First-principles data

According to DFT (r2SCAN), Ru$_{15}$O$_{32}$ (Fmmm) has a formation energy from the elements of -1.14 eV atom⁻¹.
According to r²SCAN+U, CaCuO$_2$ (Cmcm) has a calculated E$_g$ (direct) of 1.96 eV.
At the r²SCAN+D4 level, S (P2/c) shows a formation energy from the elements of 0.04 eV atom⁻¹. As measured, S (monoclinic, P21/c) has a formation enthalpy of 0.29 kJ/mol (298 K, relative to rhombic S).
According to r²SCAN+rVV10, the (100) surface of BNO4 (P21) has a surface formation energy of 0.14 J m-2.
At the r²SCAN+rVV10 level, ZnRh$_2$SiS$_6$ (Cm) shows a V/N of 17.6 Å³ per atom.
According to r²SCAN+rVV10, KMn$_4$As$_3$ (P4/mmm) has a crystallographic density D$_x$ of 4.68 g/cc and an atomization energy per atom of 3.55 eV atom⁻¹.
According to DFT (r2SCAN), Na$_5$LiB$_6$O$_{12}$ (C2) has a total magnetic moment per atom of 0.00 Bohr magnetons per atom.
According to DFT (r2SCAN), CoNi$_5$Si$_3$ (Amm2) has a formation energy from the elements of -0.47 eV atom⁻¹.
According to DFT (r2SCAN), ZnMo2O6 (P1) has a compression modulus of 115 GPa.
At the DFT (r2SCAN) level, SrCdHf$_2$O$_6$ (Cmcm) shows a V/N of 13.1 Å³ per atom.
According to DFT (r2SCAN), a (10$\bar{1}$0)-oriented ScZn$_2$ surface (P6$_3$/mmc) has an electron work function of 3.46 eV.
According to r²SCAN+U, IrV$_2$O$_5$ (P4/mmm) has a formation energy from the elements of -1.74 eV atom⁻¹.
According to r²SCAN+rVV10, a (1 0 0)-oriented rocksalt SnTe surface has a surface formation energy of 0.35 J m-2.
At the DFT (r2SCAN) level, ZnHf$_2$O$_5$ (P2$_1$/c) shows a V/N of 11.5 Å³ per atom.
At the DFT (r2SCAN) level, Ir$_3$B (R$\bar{3}$c) shows a total magnetic moment per atom of 0.00 Bohr magnetons per atom.
According to r²SCAN+rVV10, Sb$_3$Te$_7$ (C2) has a formation energy from the elements of -0.09 eV atom⁻¹.
At the DFT (r2SCAN) level, Sr$_2$Y$_2$O$_5$ (P$\bar{3}$m1) shows a V/N of 16.6 Å³ per atom.
At the DFT (r2SCAN) level, a (1 0 2)-oriented Nb$_2$Tc surface (I4/mmm) shows an electron work function of 4.01 eV.
According to DFT (r2SCAN), Mg$_3$Mn$_2$N$_4$ (C2/c) has a formation energy from the elements of -0.64 eV atom⁻¹.
At the DFT (r2SCAN) level, Sr$_2$HfZn (P4/nmm) shows a formation energy from the elements of -0.12 eV atom⁻¹.
According to DFT (r2SCAN), ζ-Ta$_4$C$_3$ has a G of 189 GPa and an elastic modulus (E) of 469 GPa.
At the DFT (r2SCAN) level, NbInSn (Ama2) shows a crystallographic density D$_x$ of 7.83 g/cc, a signed distance to the hull of all other phases (positive above) of 23 meV/atom, an atomization energy per atom of 4.14 eV atom⁻¹ and a density of states at the Fermi level of 0.12 per eV per atom.
According to DFT (r2SCAN), CaThAu2Sn2 (P-4m2) has a total magnetic moment per atom of 0.00 Bohr magnetons per atom.
According to r²SCAN+rVV10, ZnRh$_2$SnO$_6$ (P2/c) has a total magnetic moment per atom of 0.00 Bohr magnetons per atom.
At the r²SCAN+rVV10 level, Cr2Se2S (C2/c) shows a G of 55 GPa and an elastic modulus (E) of 139 GPa.
At the HSEsol level, Cs$_4$Au$_4$InBi (I$\bar{4}$) shows a total magnetic moment per atom of 0.00 Bohr magnetons per atom.
According to r²SCAN+rVV10, P$_2$S$_5$ (Fdd2) has a calculated E$_g$ (direct) of 2.52 eV.
At the DFT (r2SCAN) level, D8m Mo$_5$Si$_3$ shows a relative excess of the density of states just below the Fermi level over that just above of -27 % and an electronic density of states N(E) just above or just below E$_F$, whichever is smaller of 0.43 per eV per atom.
At the hybrid DFT (HSE06) level, HgMoSe2 (P-6m2) shows a calculated VBM–CBM gap of 0.39 eV.
According to r²SCAN+rVV10, CaPb$_3$Se$_4$ (Pm$\bar{3}$m) (remark: without spin-orbit coupling) has a calculated VBM–CBM gap of 0.59 eV.
According to DFT (r2SCAN), FeBe$_2$Si (Fm$\bar{3}$m) has a calculated VBM–CBM gap of 0.00 eV.
According to DFT (r2SCAN), Gd$_4$O$_5$ (Immm) has a calculated VBM–CBM gap of 0.00 eV.